Q: What does PBEsol give for a (001)-oriented film of TiTaSn intermetallic (about 7 Å thick, with Sb for the outermost Sn)?
A: The D(E) averaged from about 0.2 eV below to about 0.2 eV above EF is 0.724 states/eV per atom.

Q: What does HSE06 give for the point defect As_Nb^{0} (site 3 of 5) in TaNb5As2P4 (P1) (48-atom cell)?
A: The computed energy separation between the highest filled and lowest empty states is 0.000 eV.